First-principles data

compound & case & method & remark & result \\
\hline
β-Si$_3$N$_4$(10$\bar{1}$0) functionalized with NH$_2$ at 4.5/nm² and NH at 4.5/nm² & band of the N-H stretch of NH bonded to two Si (5 modes per cell) at the reacting site before the step N-H* + HfCl4 → N-HfCl3* + HCl, 1.3 nm² surface cell & DFT (PBEsol) & not checked against measurements & out-of-plane IR intensity per cell 16 km/mol \\
alpha-cristobalite SiO$_2$ (101) surface carrying 4.9 × 10¹⁴ single silanols/cm² & band of the bend of OH bonded to Si (mixed with the Si-O stretch of OH bonded to Si; motion of the slab's own bonds; one mode per cell) at the reacting site before the step O-H* + SiH2I2 → O-SiH2I* + HI, 1.6 nm² surface cell & DFT (PBEsol) & not checked against measurements & out-of-plane IR intensity per cell 11 km/mol \\
otherwise hydrogen-terminated Si(111) surface & band of the Si-H stretch of SiH bonded to three Si (2 modes per cell) at the reacting site after the step SiHCl3(g) → SiHCl2* + Cl* (at two neighbouring top atoms (bare Si and bare Si)), 1.2 nm² surface cell & DFT (PBEsol) & not checked against measurements; the product may have lower forms & out-of-plane IR intensity per cell 7.1 km/mol \\
H:Si$_{0.5}$Ge$_{0.5}$(100)-2×1 with both atoms of every dimer singly H-terminated & band of the symmetric Si-C stretch of CH3 bonded to Si (one mode per cell) at the reacting site after the step Si-H* + SiMe3(NMe2) → Si-SiMe3* + HNMe2, 1.2 nm² surface cell & r2SCAN+rVV10 & not checked against measurements; one random arrangement of the alloy; the product may have lower forms & out-of-plane IR intensity per cell 4.8 km/mol \\
AlN(10$\bar{1}$0) surface with each top-layer Al capped by one NH$_2$ and each top-layer N by one H & band of the N-H stretch of weakly hydrogen-bonded NH bonded to Al and Hf (one mode per cell) at the reacting site after the step N-H* + Hf(NMe2)4 → N-Hf(NMe2)3* + HNMe2, 0.9 nm² surface cell & DFT (PBEsol) & not checked against measurements; the product may have lower forms; rough, from few k-points & IR band intensity per simulation cell (sum over both field directions parallel to the surface) 6.6 km/mol \\
hydroxylated MgO(111), with 13.1 bridging OH per nm² & band of the bend of OH bonded to three Mg (the highest in wavenumber of 4 such; one mode per cell) at the reacting site after the step O-H* + Hf(NMe2)4 → O-Hf(NMe2)3* + HNMe2, 0.9 nm² cell & rev-vdW-DF2 & not checked against measurements; the product may have lower forms & out-of-plane IR intensity per cell 12 km/mol \\
α-Al$_2$O$_3$(0001) (hydroxylated, bridging OH: 15.3 nm⁻²) & band of the C-C stretch of CH bonded to two C and Ru (one mode per cell) at the reacting site after the step O-H* + RuCp2 → O-Ru(C5H5)* + CpH, 1.4 nm² surface cell & DFT (PBEsol) & not checked against measurements; the product may have lower forms & out-of-plane IR intensity per cell 9.9 km/mol \\
amorphous InGaZnO$_4$ surface model (OH coverage = 6.9 nm⁻²) & band of the Hf-O stretch of O bonded to Hf and two Zn (mixed with the symmetric Zn-O stretch of O bonded to Hf and two Zn; one mode per cell) at the reacting site before the step O-H* + O-HfCl3* → (O)2HfCl2* + HCl (earlier: HfCl4 binds at O-H and loses Cl as HCl), 1.2 nm² surface cell & DFT (PBEsol) & not checked against measurements; one small patch, and a learned potential made the glass; rough, from few k-points & IR band intensity per simulation cell (sum over both field directions parallel to the surface) 240 km/mol \\
O/Ru(0001) at θ = 1/4 ML, hcp hollow sites, (2×2) & band of the Zn-C stretch of CH2 bonded to C and Zn (one mode per cell) at the reacting site after the step ZnEt2 → ZnEt* + Et*, 1.0 nm² surface cell & DFT (PBEsol) & not checked against measurements; the product may have lower forms & out-of-plane IR intensity per cell 6.3 km/mol \\
($\bar{1}$11) facet of monoclinic HfO$_2$ hydroxylated to 2.3 terminal and 2.3 bridging OH sites per nm² & band of the O-H stretch of OH bonded to two Hf (2 modes per cell) at the reacting site before the step O-H* + HfCp2Cl2 → O-Hf(C5H5)2Cl* + HCl, 1.3 nm² surface cell & DFT (PBEsol) & not checked against measurements; other bonds also changed, which the equation doesn't show & out-of-plane IR intensity per cell 11 km/mol \\
hydroxylated hexagonal La$_2$O$_3$(0001) at a coverage of 10.0 OH per nm² & band of the O-H stretch of OH bonded to two La (one mode per cell) at the reacting site after the step O-H* + MoO2Cl2 → O-MoO2Cl* + HCl, 1.2 nm² surface cell & rev-vdW-DF2 & not checked against measurements; one of several forms of this termination; the product may have lower forms & out-of-plane IR intensity per cell 11 km/mol \\
clean Rh(111) surface & band of the symmetric N-H stretch of NH2 bonded to N and Rh (one mode per cell) at the reacting site after the step N2H4 → NHNH2* + H* (N2H4 dissociates at a bond to H), 1.0 nm² surface cell & rev-vdW-DF2 & not checked against measurements; the product may have lower forms & out-of-plane IR intensity per cell 0.2 km/mol \\
bare Ge(100), with buckled dimers (p(2×2)) & band of the antisymmetric deformation of CH3 bonded to N (4 modes per cell) at the reacting site after the step SiMe3(NMe2) → SiMe3* + NMe2*, 1.3 nm² cell & DFT (PBEsol) & not checked against measurements; the product may have lower forms & out-of-plane IR intensity per cell 5.7 km/mol \\
clean W(110) surface & band of the bend of CH bonded to two C and W (the lower in wavenumber of 2 such; 2 modes per cell) at the reacting site after the step RuCp2 → Ru(C5H5)* + C5H5*, 1.1 nm² surface cell & DFT (PBEsol) & not checked against measurements; the product may have lower forms & out-of-plane IR intensity per cell 0.1 km/mol \\
clean Ir(111) surface & band of the antisymmetric C-H stretch of CH3 bonded to C (4 modes per cell) at the reacting site before the step ZnEt* → Zn* + Et* (earlier: ZnEt2 dissociates at its bond to Et), 1.0 nm² surface cell & r2SCAN+rVV10 & not checked against measurements; noisy force constants & out-of-plane IR intensity per cell 29 km/mol \\
bare GaN(10-10) & band of the antisymmetric N-C stretch of CH3 bonded to N (one mode per cell) at the reacting site after the step SiMe3(NMe2) → SiMe3* + NMe2*, 1.0 nm² cell & r2SCAN+rVV10 & not checked against measurements; the product may have lower forms & out-of-plane IR intensity per cell 0.0 km/mol \\
clean Al(111) surface & band of the bend of CH bonded to two C (mixed with the bend of CH bonded to two C and Ru; bend of CH bonded to Al and two C; the 2nd highest in wavenumber of 6 such; one mode per cell) at the reacting site after the step RuCp2 → Ru(C5H5)* + C5H5*, 1.1 nm² surface cell & rev-vdW-DF2 & not checked against measurements; the product may have lower forms & out-of-plane IR intensity per cell 0.0 km/mol \\
bare m-ZrO$_2$($\bar{1}$11) & band of the Hf-O stretch of O bonded to Hf and two Zr (mixed with the skeletal bend at Zr bonded to seven O; one mode per cell) at the reacting site before the step HfCl3* → HfCl2* + Cl* (earlier: HfCl4 dissociates at its bond to Cl), 1.3 nm² surface cell & DFT (PBEsol) & not checked against measurements & out-of-plane IR intensity per cell 100 km/mol \\